Compound & Space group & Case & Theory & Result \\
\hline
In$_{3}$Ga$_{5}$Se$_{5}$S$_{3}$ & P3m1 & at 1 GPa & r2SCAN+D3(BJ) & volume 24.3 Å³ per atom \\
TiMnTe$_{4}$ & P$\bar{3}$m1 & - & PBEsol+DMFT & largest long-lived d-shell local moment in the paramagnetic state 2.907 Bohr magnetons; maximum instantaneous local moment of a d shell 3.175 Bohr magnetons \\